Simulation summary

When substitutional Mn on the Ca site (Mn(Ca)) in Ca2NF in #227 is calculated with r2SCAN with HSE06 band edges, the zero-phonon line for electron capture in charge state +2 is 1.70 eV, the Franck–Condon relaxation energy on electron trapping by the +2 charge state is 0.70 eV, the mean energy of the phonons coupled to electron capture by a center of charge +2 is 55 meV, the Huang–Rhys factor S (lower bound, electron capture, q = +2) is 12.7, the classical activation energy for non-radiative electron capture by a centre of charge +2 is 0.36 eV and the vertical emission energy for radiative electron capture by the +2 state is 1.00 eV. When N on O's site in Ca2PdO4 in Pbam (site 4g at 0.21 0.05 0) is calculated with r2SCAN with HSE06 band edges, the acceptor level (0/−) above Ev is 1.94 eV and the acceptor level (0/−) below Ec is 0.50 eV. We ran r²SCAN on a neutral missing P atom (V(P)) in Ge3Si2O(PO4)6 in #163 (at the P-rich extreme) and found that its E_f is 13.00 eV. We ran r²SCAN on the (101) surface of Cu4TiSe4 in I-42m (ending in half a plane of Cu over Se, Cu, Se and CuTi) and found that its outward relaxation of surface Cu atoms relative to the slab center is -0.24 angstrom. When a (10-10) slab of HoGa2 in #191 (top layer a half-occupied layer of Ho, then Ga) is calculated with r²SCAN, the γ_surf is 1.53 J/m^2. We ran r²SCAN on the dilute limit of Si doping in Cr3PdN in #115 (remark: it replaces Pd) and found that its enthalpy of solution at saturation is 1.16 eV and its solute relaxation volume is -2.0 Å³ per solute atom. When substitutional N on the Se site (N(Se)) in α-SnSe in #62 (optimal growth conditions for forming the defect) is calculated with r2SCAN+rVV10 with HSE06 band edges, the formation energy (charge +1, Fermi level at VBM) is 3.36 eV, the formation energy (charge 0, Fermi level at VBM) is 2.63 eV and the formation energy (charge -1, Fermi level at VBM) is 2.64 eV. When the Ge-H pair (Ge(La)–H(i)) in A-type La2O3 is calculated with PBE0 (remark: the host may rearrange around Ge_La–H_i(-2); some electrons of Ge_La–H_i(-3) may be the host's own; the host may rearrange around Ge_La–H_i(-3)), the triple acceptor level (2−/3−) above Ev is 5.65 eV. When S on the Al site (S(Al)) in AgAlSeS in #9 is calculated with HSE, the donor level (+/0) above Ev is 0.46 eV, the donor level (+/0) below Ec is 2.23 eV, the acceptor level (0/−) above Ev is 1.12 eV, the acceptor level (0/−) below Ec is 1.56 eV, the double acceptor level (−/2−) above Ev is 1.96 eV and the double acceptor level (−/2−) below Ec is 0.72 eV. We ran HSE on a random alloy of BaCo0.25Mg0.75F4 in Cmc21 and found that its calculated VBM–CBM gap is 5.18 eV. When substitutional Si on the O site (Si(O)) in beta-Ga2O3 in #12 (4i site, fractional coordinates 0.5, 0, 0.76, growth regime where this defect forms most readily) is calculated with r2SCAN with HSE06 band edges (remark: further charges may be stable), the formation energy (charge +3, Fermi level at VBM) is -2.75 eV, the formation energy (charge +2, Fermi level at VBM) is -0.22 eV, the formation energy (charge +1, Fermi level at VBM) is 3.60 eV and the formation energy (charge 0, Fermi level at VBM) is 6.36 eV. We ran r2SCAN with HSE06 band edges on substitutional Fe on the Ga site (Fe(Ga)) in CdGa4As4S in #160 (3a site, fractional coordinates 0, 0, 0.6, growth limit where the defect forms most readily) and found that its formation energy (charge +1, Fermi level at VBM) is 1.73 eV, its formation energy (charge 0, Fermi level at VBM) is 0.74 eV, its formation energy (charge -1, Fermi level at VBM) is 1.26 eV and its formation energy (charge -2, Fermi level at VBM) is 2.87 eV. When a missing Mg atom (V(Mg)) in ordered Mg0.5Zn0.5O in #166 is calculated with HSE, the transition level (2+/−) above Ev is 0.57 eV, the transition level (2+/−) below Ec is 3.90 eV, the double acceptor level (−/2−) above Ev is 0.78 eV and the double acceptor level (−/2−) below Ec is 3.69 eV. When a (100) slab of Ti4NiPd in #123 (top layer a half-occupied layer of Ti2Pd, then Ti2Ni) is calculated with r²SCAN, the γ_surf is 2.34 J/m^2. We ran r²SCAN on the (10-11) surface of PrVGe3 in P63/mmc (ending in Ge over Pr and, on the other side, ending in 2 Ge over V) and found that its mean surface energy γ is 1.25 J/m^2 and its average isotropic surface stress (positive = tensile) is 1.3 N/m. We ran r2SCAN+rVV10 on NbSe2 in #187 (layer: kind 2 of 3) and found that its electron affinity EEA of the free-standing monolayer is 5.52 eV, its single-layer total magnetization is 1 μB per formula unit, its layer thickness d (between outermost atomic centres) is 3.35 angstrom, its relaxation strain of the exfoliated layer is -0.2 %, its center-to-center distance between adjacent layers in the bulk is 6.36 angstrom and its nearest atom-pair distance across the interlayer gap is 3.60 angstrom.